| Formula | Case | Method | Remark | Result |
|---|---|---|---|---|
| CH$_2$CHCH$_2$-precovered Ir(211) (1.8 CH$_2$CHCH$_2$ per nm²) with adsorbed HCO | supercell area of 1.09 nm² | optB88-vdW//rev-vdW-DF2 | the same calculation in rev-vdW-DF2 missed its lab check on clean surfaces | ΔE$_{form}$ with CH$_4$, H$_2$O and H$_2$ gases as the energy reference 0.64 eV; ΔE$_{ads}$ relative to the clean surface (positive = weaker adsorption) 0.04 eV |
| Rh(CH2CHCHCH2)Cp adsorbed on Rh(211) precovered with 7.9 O per nm² | supercell area of 1.78 nm² | rev-vdW-DF2 | this method missed its lab check on clean surfaces | formation energy (against Rh(CH2CHCHCH2)Cp(g)) -1.94 eV; ΔE$_{ads}$ relative to the clean surface (positive = weaker adsorption) 1.90 eV |
| near-interface Ge_Ga in an a-Al$_2$O$_3$/a-InGaZnO$_4$ stack | 0.2 Å into the amorphous InGaZnO4 from interface 2, at a site bonded to 5 O, Fermi level at the VBM of amorphous InGaZnO4, against Ge and α-Ga | r²SCAN | one site in one model; not checked against measurements | E^f (q = +1) -0.85 eV |
| AlH(Me-amd) adsorbed on Al-terminated Ni2Al3(10-11) | Me-amd: N,N'-dimethylacetamidinate | r2SCAN+rVV10//rev-vdW-DF2 | the same calculation in rev-vdW-DF2 missed its lab check | energy of formation from Al(s), CH$_4$(g), NH$_3$(g) and H$_2$(g) 2.15 eV |
| Ti interstitial near the SiO$_2$/Si(001) interface (model 2) | 1.0 Å into the Si from interface 1, bonded to 3 O + 1 Si at charge +2, bonded to 3 O + 1 Si at charge -1, Fermi level at the VBM of Si, against hcp Ti | HISS | one site in one model; not converged with the cell's size; a hybrid's energy for a metal is a doubtful reference; not checked against measurements | E^f (q = +2) -0.49 eV |
| O_i at the SiO$_2$/Al$_{0.25}$Ga$_{0.75}$N interface for both polarities of Al$_{0.25}$Ga$_{0.75}$N | 2.4 Å into the Al0.25Ga0.75N from interface 2, the N face, (000-1), of Al0.25Ga0.75N against SiO2, bonded to 2 Al + 2 Ga at charge +2, bonded to 2 Al + 1 Ga at charge -2, Fermi level at the VBM of Al0.25Ga0.75N, against O2 molecules | HSE06 | one site in one model; includes a wider rearrangement of the stack; the defect moves or rebonds away from this site; its depth differs with its charge; not checked against measurements | E^f (q = +1) -0.93 eV |
| near-interfacial Cu_i defect in an a-SiO$_2$/a-InGaZnO$_4$ stack | 0.2 Å into the amorphous InGaZnO4 from interface 2, bonded to 4 O at charge +3, bonded to 2 O at charge +1, Fermi level at the VBM of amorphous InGaZnO4, against fcc Cu | r²SCAN | one site in one model; not checked against measurements | E^f (q = +1) -0.83 eV |
| CHOH adsorbed on Mo(110) precovered with 5.3 I per nm² | 1.12 nm² cell | r2SCAN+rVV10//rev-vdW-DF2 | the same calculation in rev-vdW-DF2 missed its lab check on clean surfaces | ΔE$_{form}$ with CH$_4$, H$_2$O and H$_2$ gases as the energy reference 1.71 eV |
| SiH$_3$SiHSiH$_3$ on CoSi(100) (Co/Si termination) precovered by N,N′-dimethylacetamidinate at 3.2 per nm² | 1.56 nm² cell, Me-amd: N,N'-dimethylacetamidinate | RPBE//rev-vdW-DF2 | the same calculation in rev-vdW-DF2 missed its lab check on clean surfaces; the layer has a lower arrangement that the search missed | formation energy with SiH$_4$(g) and H$_2$(g) as reference states 2.50 eV |
| substitutional F on the O site in amorphous Ga-Zn-O (Ga:Zn = 1:2) | 4-site average, defect anion coordination 1 Ga + 1 Zn, E$_F$ = E$_C$, chemical potentials from ½F$_2$ and ½O$_2$ | HSE06 | a learned potential made the glass; not checked against measurements | defect formation energy E^f[X^q] for q = +1 -0.26 eV |
| interstitial O near the interface of monoclinic HfO2(001) on amorphous SiO2 | 2.3 Å into the monoclinic HfO2 from interface 2, bonded to 3 Hf at charge 0, bonded to 3 Hf at charge -2, Fermi level at the VBM of monoclinic HfO2, against O2 molecules | HISS | one site in one model; the defect moves or rebonds away from this site; not checked against measurements | E^f (q = 0) 1.02 eV; E^f (q = -1) 3.93 eV |
| atomic H adsorbed on Al/Sc-terminated Al3Sc(111) precovered with 2.5 acac per nm² | 2.03 nm² cell, acac: acetylacetonate | RPBE//rev-vdW-DF2 | the same calculation in rev-vdW-DF2 missed its lab check on clean surfaces | formation energy E$_f$ with respect to gaseous H$_2$ -0.16 eV |
| near-interfacial O_i defect in an a-Al$_2$O$_3$/a-InGaZn$_4$O$_7$ stack | a-InGaZn$_4$O$_7$ at 6.4 Å from interface 2, q = 0 with 3 bonded In, q = -2 with 3 bonded In, Fermi level at E$_V$ of amorphous InGaZn$_4$O$_7$, against gas-phase O$_2$ molecules | HISS | one site in one model; the defect moves or rebonds away from this site; not checked against measurements | E^f (q = 0) 0.63 eV |
| CF3C(O)CHC(CF)O adsorbed on Al/Cu-terminated θ-CuAl2(101) | - | optB88-vdW//rev-vdW-DF2 | the same calculation in rev-vdW-DF2 missed its lab check | reaction energy of formation from gaseous H$_2$O, CH$_4$, HF and H$_2$ 6.74 eV |
| AlH$_3$Cl on η2-CuAl(001) with mixed Al/Cu termination (cell axes ordered b < c < a) | - | optB88-vdW//rev-vdW-DF2 | the same calculation in rev-vdW-DF2 missed its lab check | E$_f$ [reference phases: Al(s), HCl(g), H$_2$(g)] -2.99 eV |
| adsorbed atomic C on Si-terminated, (112)-oriented tetragonal WSi$_2$ predosed with Cl to a coverage of 4.8 × 10¹⁴ atoms/cm² | supercell area of 1.24 nm² | rev-vdW-DF2 | this method missed its lab check on clean surfaces | formation energy with CH$_4$(g) and H$_2$(g) as reference states 2.30 eV |